{"compound": "a-Si₃N₄ with 4.3 NH₂/nm² and 4.3 NH/nm²", "system": "reaction N-H* + Hf(MeCp)2Me(OMe) → N-Hf(MeCp)2Me* + MeOH (Hf(MeCp)2Me(OMe) = methoxo(methyl)bis(methylcyclopentadienyl)hafnium) at a full inhibitor layer of butanal (bound by butanal → C4H8O*; 0.9 per nm²), 1.16 nm² cell, gas at 10 Pa", "method": "transition-state theory on rev-vdW-DF2//r²SCAN+rVV10", "remark": "not checked against measurements; its edge-sharing tetrahedra may be unusually reactive; one patch of a glass that a learned potential made; the slab has a lower form; with estimated vibrations", "lg(k/s⁻¹) for the reaction starting from the adsorbed state, 250 °C": -0.9}